## (001) Na3Ca2BiO6 surface (Fddd), 10.0 Å thick film
r²SCAN results
ionization potential (IP): 4.35 eV

## YRuSi (Pnma)
r²SCAN results
density of electronic states g(E) within roughly 0.4 eV on either side of the Fermi level: 0.642 states/eV per atom

## YPt3As (I4mm), (100) surface, 4.0 Å film
GGA-PBEsol results
remark: doubtful
density of electronic states g(E) within roughly 0.2 eV on either side of the Fermi level: 0.593 states/eV per atom

## Sc2PtPdGa4, (010) film, about 8 Å thick (on the ordered crystal's own axes)
HSE results
remark: doubtful: this k-mesh is coarse for a metal
workfunction: 4.37 eV

## BaPd2Al (R-3m), V_Ba× center, 52-atom host supercell, chemical potentials taken from the elemental phases
MS0 results
remark: doubtful: it includes the strain energy of another functional's geometry
formation energy: 2.93 eV

## (10-10) Ca2HfIr3 surface (P6_3/mmc), 9.8 Å thick film
GGA-PBEsol results
remark: doubtful
density of electronic states g(E) within roughly 0.2 eV on either side of the Fermi level: 0.676 states/eV per atom

## Lu2Si2O7 (C2/m), Ba_Lu center, 1 in every 6 substituted
MS0 results
total spin moment per cell: 1 μ_B
highest spin moment of any atom: 0.189 μ_B

## CoPt2 (I4/mmm)
v2-sregTM results
density of electronic states g(E) within roughly 0.2 eV on either side of the Fermi level: 0.755 states/eV per atom
avg. Fermi velocity vF: 4.898 10⁵ m/s
spin polarization P close to the Fermi level: -43.72 %
highest spin moment of any atom: 2.079 μ_B

## Sr7Pd2Ag2 (Imm2), neutral Ag-on-Sr antisite (next to 3 Ag), 33-atom cell
r²SCAN results
density of electronic states g(E) within roughly 0.4 eV on either side of the Fermi level: 0.551 states/eV per atom

## Mg2Ac4Ni2O11N (P4/mmm), middle pair
r2SCAN+rVV10 results
remark: doubtful: it includes the strain energy of another functional's geometry
E(pair) − E(isolated defects): 0.021 eV

## Ni3Ag3Sn2 (R-3m), (11-20) surface, 4.3 Å film
r²SCAN results
workfunction: 4.25 eV

## Ca4AgCuN2 (Amm2)
r2SCAN+SOC results
remark: doubtful: it includes the strain energy of another functional's geometry
ΔEf: -0.63 eV atom⁻¹

## Zr6CO (R32)
GGA-PBEsol results
density of electronic states g(E) within roughly 0.4 eV on either side of the Fermi level: 0.800 states/eV per atom

## Nb4VRu (P4/mmm), Pt_Ru center, 1 in every 4 substituted
r²SCAN results
density of electronic states g(E) within roughly 0.4 eV on either side of the Fermi level: 0.917 states/eV per atom

## CoPt2Cu (P4/mmm), (110) surface, 5.7 Å film
HLE17 results
magnetization M: 0.67 Bohr magnetons per atom

## Zr3Ti3Sn2Si (P-62m)
r²SCAN results
density of electronic states g(E) within roughly 0.4 eV on either side of the Fermi level: 0.570 states/eV per atom